Computed values

harmonic transition-state theory on optB88-vdW//rev-vdW-DF2 gives the dissociation step *Ru(CH3)(CO)2 → *Ru(CH3)(CO) + *CO on the (0001) facet of Ru (remark: the same calculation in rev-vdW-DF2 missed its lab check on barriers) a log10 of the forward rate constant in s⁻¹ (200 °C) of 10.6, a log10 of the forward rate constant in s⁻¹ (300 °C) of 11.0, a log10 of the forward rate constant in s⁻¹ (400 °C) of 11.4 and a log10 of the backward rate constant in s⁻¹ (300 °C, per site at unit coverages) of 6.8.
harmonic transition-state theory on optB88-vdW//rev-vdW-DF2 gives the reaction Mo(PhEt)2* → Mo(PhEt)* + PhEt* on Mo(110) (PhEt: ethylbenzene) (remark: the same calculation in rev-vdW-DF2 missed its lab check on barriers; the path may rise further; only an estimate, as no saddle converged) a log10 of the forward rate constant in s⁻¹ (200 °C) of 1.4, a log10 of the forward rate constant in s⁻¹ (300 °C) of 3.3, a log10 of the forward rate constant in s⁻¹ (400 °C) of 4.6, a log10 of the backward rate constant in s⁻¹ (300 °C, per site at unit coverages) of -25.6 and a log10 of the reaction probability per collision from the gas (300 °C) of 0.0.
harmonic transition-state theory on RPBE//rev-vdW-DF2 gives H transfer from adsorbed SiH2N(CH3)2 to the Si/Ti-terminated C54-TiSi2(131) surface (unit cell with a < b < c) to give SiHN(CH3)2* and H* a log10 of the forward rate constant in s⁻¹ (200 °C) of 5.6, a log10 of the forward rate constant in s⁻¹ (300 °C) of 7.1, a log10 of the forward rate constant in s⁻¹ (400 °C) of 8.1 and a log10 of the backward rate constant in s⁻¹ (300 °C, per site at unit coverages) of 6.7.
harmonic transition-state theory on RPBE//rev-vdW-DF2 predicts that H2O_ad → OH_ad + H_ad on RhSi(011) (MnP-type, Si-terminated, axes b < a < c) has a log10 of the forward rate constant in s⁻¹ (200 °C) of 9.8, a log10 of the forward rate constant in s⁻¹ (300 °C) of 10.3, a log10 of the forward rate constant in s⁻¹ (400 °C) of 10.6, a log10 of the backward rate constant in s⁻¹ (300 °C, per site at unit coverages) of 1.9 and a log10 of the reaction probability per collision from the gas (300 °C) of -3.3.
harmonic transition-state theory on r²SCAN+rVV10//rev-vdW-DF2 predicts that the decomposition CH3C(CH2)NCHC* → CH2C(CH2)NCHC* + H* over Ni-terminated δ-Ni2Si(100), indexed with b < a < c (remark: the same calculation in rev-vdW-DF2 missed its lab check on barriers; the surface itself rearranges) has a log10 of the forward rate constant in s⁻¹ (200 °C) of 4.8, a log10 of the forward rate constant in s⁻¹ (300 °C) of 6.2, a log10 of the forward rate constant in s⁻¹ (400 °C) of 7.2 and a log10 of the backward rate constant in s⁻¹ (300 °C, per site at unit coverages) of 7.6.
harmonic transition-state theory on optB88-vdW//rev-vdW-DF2 gives loss of hydrogen to the surface, cyclo[C(CH2CH3)CH2CH2CH2CH]* → cyclo[C(CH2CH3)CH2CH2CHCH]* + H*, on Ru/Si-terminated CsCl-type RuSi(110) (remark: the same calculation in rev-vdW-DF2 missed its lab check on barriers) a log10 of the forward rate constant in s⁻¹ (200 °C) of 3.6, a log10 of the forward rate constant in s⁻¹ (300 °C) of 5.2, a log10 of the forward rate constant in s⁻¹ (400 °C) of 6.3, a log10 of the backward rate constant in s⁻¹ (300 °C, per site at unit coverages) of 7.1 and a log10 of the reaction probability per collision from the gas (300 °C) of -5.2.
harmonic transition-state theory on r²SCAN+rVV10//rev-vdW-DF2 gives the reaction SiCl2CH2CHCH2* → CH2CHCH2* + SiCl2* on Si-terminated IrSi(011) (axes b < a < c) (remark: the same calculation in rev-vdW-DF2 missed its lab check on barriers) a log10 of the forward rate constant in s⁻¹ (200 °C) of 4.3, a log10 of the forward rate constant in s⁻¹ (300 °C) of 5.9, a log10 of the forward rate constant in s⁻¹ (400 °C) of 7.1 and a log10 of the backward rate constant in s⁻¹ (300 °C, per site at unit coverages) of 1.9.
harmonic transition-state theory on r²SCAN+rVV10//rev-vdW-DF2 predicts that the reaction Al(CH3)2ClI* → Al(CH3)2I* + Cl* on Al-terminated Al3Ta(110) (remark: the same calculation in rev-vdW-DF2 missed its lab check on barriers; an earlier saddle may be higher) has a log10 of the forward rate constant in s⁻¹ (200 °C) of 6.6, a log10 of the forward rate constant in s⁻¹ (300 °C) of 7.7, a log10 of the forward rate constant in s⁻¹ (400 °C) of 8.4 and a log10 of the backward rate constant in s⁻¹ (300 °C, per site at unit coverages) of 5.6.
harmonic transition-state theory on RPBE//rev-vdW-DF2 predicts that the reaction Ni(CH3N(CH3)CH2C(CH3)O)(dmap)* → Ni(dmap)* + CH3N(CH3)CH2C(CH3)O* on Al/Ni-terminated NiAl(110) (dmap: 1-dimethylamino-2-propoxide) (remark: close to its periodic image, so may depend on the cell's size; no saddle was found on the path) has a log10 of the forward rate constant in s⁻¹ (200 °C) of 10.8, a log10 of the forward rate constant in s⁻¹ (300 °C) of 11.4, a log10 of the forward rate constant in s⁻¹ (400 °C) of 11.8 and a log10 of the backward rate constant in s⁻¹ (300 °C, per site at unit coverages) of 7.3.
harmonic transition-state theory on RPBE//rev-vdW-DF2 predicts that the reaction CH2CHCH2* → CH2CHCH* + H* on Al/Rh-terminated RhAl(110) has a log10 of the forward rate constant in s⁻¹ (200 °C) of 1.8, a log10 of the forward rate constant in s⁻¹ (300 °C) of 3.7, a log10 of the forward rate constant in s⁻¹ (400 °C) of 5.1 and a log10 of the backward rate constant in s⁻¹ (300 °C, per site at unit coverages) of 8.4.
harmonic transition-state theory on r²SCAN+rVV10//rev-vdW-DF2 predicts that the reaction Rh(cod)(Cp)* + O* → Rh(cod)* + cyclo[CH(O)CHCHCHCH]* on Rh(111) precovered with 5.1 O per nm² (1.57 nm² cell, cod: 1,5-cyclooctadiene) (remark: the same calculation in rev-vdW-DF2 missed its lab check on clean surfaces' barriers; the path may rise further; only an estimate, as no saddle converged; the slab's lower magnetic state isn't used; may be too fast, as any rise to the separated fragments isn't counted) has a log10 of the forward rate constant in s⁻¹ (200 °C, per site at unit coverages) of -0.4, a log10 of the forward rate constant in s⁻¹ (300 °C, per site at unit coverages) of 1.8 and a log10 of the forward rate constant in s⁻¹ (400 °C, per site at unit coverages) of 3.4.
harmonic transition-state theory on rev-vdW-DF2 gives the CH3CH(CH2)NC* + O* → CH3C(CH2)NC* + OH* step on the (111) surface of Ni (remark: this method missed its lab check on barriers) a log10 of the forward rate constant in s⁻¹ (200 °C, per site at unit coverages) of 4.2, a log10 of the forward rate constant in s⁻¹ (300 °C, per site at unit coverages) of 5.7, a log10 of the forward rate constant in s⁻¹ (400 °C, per site at unit coverages) of 6.7 and a log10 of the backward rate constant in s⁻¹ (300 °C, per site at unit coverages) of 4.7.
harmonic transition-state theory on RPBE//rev-vdW-DF2 predicts that MoO(NH3)Cl* dissociation to MoOCl* + NH3* on β-Mo2N(001) (Mo/N termination) has a log10 of the forward rate constant in s⁻¹ (200 °C) of 6.9, a log10 of the forward rate constant in s⁻¹ (300 °C) of 8.0 and a log10 of the forward rate constant in s⁻¹ (400 °C) of 8.7.
harmonic transition-state theory on r²SCAN+rVV10//rev-vdW-DF2 predicts that the reaction Co(CH3CH(CH2)CH3)Cl* → Co(CH3C(CH2)CH3)Cl* + H* on Al/Co-terminated CoAl(110) (remark: the same calculation in rev-vdW-DF2 missed its lab check on barriers; the energy of spin polarization is rev-vdW-DF2's; the program warned about an electronic state; the barrier may be too low, as DFT didn't follow the whole path; the saddle is mainly another motion than the bond's breaking; the slab's lower magnetic state isn't used) has a log10 of the forward rate constant in s⁻¹ (200 °C) of 10.3, a log10 of the forward rate constant in s⁻¹ (300 °C) of 10.8 and a log10 of the forward rate constant in s⁻¹ (400 °C) of 11.1.
harmonic transition-state theory on rev-vdW-DF2 gives the dissociation of adsorbed CH3 into adsorbed CH2 and H on the Al/Ir-terminated IrAl(110) surface (remark: this method missed its lab check on barriers) a log10 of the forward rate constant in s⁻¹ (200 °C) of 8.1, a log10 of the forward rate constant in s⁻¹ (300 °C) of 8.8, a log10 of the forward rate constant in s⁻¹ (400 °C) of 9.3 and a log10 of the backward rate constant in s⁻¹ (300 °C, per site at unit coverages) of 8.0.
harmonic transition-state theory on rev-vdW-DF2 gives CH3NH2* dissociation into CH3* and NH2* on the Hf/N-terminated HfN(100) surface (remark: this method missed its lab check on barriers; the program warned about an electronic state) a log10 of the forward rate constant in s⁻¹ (200 °C) of -1.5, a log10 of the forward rate constant in s⁻¹ (300 °C) of 1.1, a log10 of the forward rate constant in s⁻¹ (400 °C) of 3.0, a log10 of the backward rate constant in s⁻¹ (300 °C, per site at unit coverages) of -9.3 and a log10 of the reaction probability per collision from the gas (300 °C) of -5.3.